Simulation summary

| Crystal | Symmetry | Case | Functional | Remark | Result |
|---|---|---|---|---|---|
| Cu2Ni3Sn2 | C2/m | at 6 gigapascals | SCAN | - | density of states within about 0.2 eV of the Fermi energy 0.537 states/eV per atom |
| AgCuFe2O4 | P-6m2 | - | DFT (PBEsol) | doubtful: it relaxed to a cell whose proportions differ from the given one's by over 8% | density of states within about 0.2 eV of the Fermi energy 0.859 states/eV per atom; spin polarization P close to the Fermi level -90.99 %; maximum site-projected spin moment 1.027 μB |
| AgSnBi | Cm | - | DFT (PBEsol) | - | density of states within about 0.2 eV of the Fermi energy 0.317 states/eV per atom; avg. Fermi velocity vF 5.999 10⁵ m/s |
| C11b Cr2Al | I4/mmm | -1% uniaxial strain along [100] | DFT-LDA | - | density of states within about 0.2 eV of the Fermi energy 0.875 states/eV per atom; avg. Fermi velocity vF 2.695 10⁵ m/s |
| Ti2Cu7 | C2/m | - | DFT (r2SCAN) | - | density of states within about 0.2 eV of the Fermi energy 0.662 states/eV per atom |
| KRuO3 | R-3 | +4.5% biaxial strain in (0001), no Poisson relaxation | DFT-LDA | doubtful: the average over energy may be far from the value at the Fermi level itself, and can even change the other way | density of states within about 0.2 eV of the Fermi energy 0.554 states/eV per atom |
| A15 V3Pd | Pm-3n | - | optB86b-vdW | doubtful | density of states within about 0.2 eV of the Fermi energy 1.678 states/eV per atom |
| CoIr3 | Pm-3m | - | r²SCAN+rVV10 | - | density of states within about 0.2 eV of the Fermi energy 1.359 states/eV per atom; avg. Fermi velocity vF 4.157 10⁵ m/s |
| L12 TiCo3 | Pm-3m | uniaxially strained by +1.6% along [111] | DFT (PBEsol) | doubtful | density of states within about 0.2 eV of the Fermi energy 1.133 states/eV per atom; spin polarization P close to the Fermi level -72.33 % |
| TiAg2Al | P4/mmm | using the TiCu2Al cell parameters | HISS | - | density of states within about 0.2 eV of the Fermi energy 0.551 states/eV per atom; avg. Fermi velocity vF 5.756 10⁵ m/s |
| NbV2Si6 | C222 | using the NbV2Ge6 cell parameters | revTPSS | - | density of states within about 0.2 eV of the Fermi energy 0.525 states/eV per atom |
| Sc4ZrAg | P4/mmm | +2.4% equibiaxial strain in (001) | optB88-vdW | - | density of states within about 0.2 eV of the Fermi energy 1.587 states/eV per atom |
| ordered Mg0.25Hg0.75S0.25Te0.75 | Pmm2 | - | DFT-LDA | - | density of states within about 0.2 eV of the Fermi energy 0.022 states/eV per atom |
| anti-CdCl2-type Y2C | - | shear strain of +5.4% between the [0001] and [11-20] directions | BEEF-vdW | - | density of states within about 0.2 eV of the Fermi energy 0.890 states/eV per atom; avg. Fermi velocity vF 2.136 10⁵ m/s; strain energy 2.852 meV atom⁻¹; shear stress component 0.734 GPa |
| SrAg6Sn2 | P4/mmm | - | DFT (PBEsol) | - | density of states within about 0.2 eV of the Fermi energy 0.300 states/eV per atom |
| TiPtGe | P4/nmm | - | hybrid DFT (HSE06) | - | density of states within about 0.2 eV of the Fermi energy 0.203 states/eV per atom |
| GaSnBi2 | Fm-3m | - | DFT (PBEsol) | - | density of states within about 0.2 eV of the Fermi energy 0.620 states/eV per atom |
| Ir8Ni | I4/mmm | +2% equibiaxial strain in (110) | SCAN | - | density of states within about 0.2 eV of the Fermi energy 0.984 states/eV per atom; strain energy 21.31 meV atom⁻¹; mean in-plane stress (negative in compression) 12.38 GPa |
| Zr6W | R-3 | - | vdW-DF2 | - | density of states within about 0.2 eV of the Fermi energy 1.264 states/eV per atom |
| BaLa2Ir | R-3m | -0.5% equibiaxial strain in (0001) | DFT (r2SCAN) | - | density of states within about 0.2 eV of the Fermi energy 0.881 states/eV per atom; strain energy 0.450 meV atom⁻¹; mean in-plane stress (negative in compression) -0.309 GPa |
| TaNiCo4 | F-43m | - | DFT (r2SCAN) | - | density of states within about 0.2 eV of the Fermi energy 1.178 states/eV per atom; spin polarization P close to the Fermi level -59.50 %; maximum site-projected spin moment 1.746 μB |
| TaPd3Si5 | Imm2 | - | mBEEF | - | density of states within about 0.2 eV of the Fermi energy 0.399 states/eV per atom |
| Ni7Li3 | C2/m | - | DFT (PBEsol) | - | density of states within about 0.2 eV of the Fermi energy 1.064 states/eV per atom; spin polarization P close to the Fermi level -43.23 %; maximum site-projected spin moment 0.485 μB |
| Ta2MoS4Te2 | P3m1 | - | rev-vdW-DF2 | - | density of states within about 0.2 eV of the Fermi energy 0.686 states/eV per atom |
| Mn4NiC2As | P-6m2 | - | HISS | - | density of states within about 0.2 eV of the Fermi energy 0.339 states/eV per atom; spin polarization P close to the Fermi level 25.20 %; maximum site-projected spin moment 3.847 μB |
| Hf2Ti2IrCu | P4/mmm | -3.6% biaxial strain in the (001) plane, other dimensions held | TM | - | density of states within about 0.2 eV of the Fermi energy 0.457 states/eV per atom |
| Nb8Ru | I4/mmm | uniaxially strained by +0.5% along [100] | DFT (r2SCAN) | - | density of states within about 0.2 eV of the Fermi energy 0.970 states/eV per atom; strain energy 0.194 meV atom⁻¹; uniaxial tensile stress (negative in compression) 0.893 GPa |
| TaNiGa | P-62m | - | DFT (PBEsol) | - | density of states within about 0.2 eV of the Fermi energy 0.475 states/eV per atom; energy relative to the F-43m phase -3.71 meV atom⁻¹ |
| Pt4CuAl3 | P2/m | using the Ag4CuAl3 cell parameters | vdW-DF-cx | - | density of states within about 0.2 eV of the Fermi energy 0.332 states/eV per atom |
| L12 Pd3Au | Pm-3m | - | DFT (PBEsol) | doubtful | density of states within about 0.2 eV of the Fermi energy 1.351 states/eV per atom |
| Zr6RuS | P-1 | - | DFT (r2SCAN) | - | density of states within about 0.2 eV of the Fermi energy 0.567 states/eV per atom |
| ordered Mg0.5Zn1.5CuSi | P3m1 | - | DFT (PBEsol) | - | density of states within about 0.2 eV of the Fermi energy 0.283 states/eV per atom |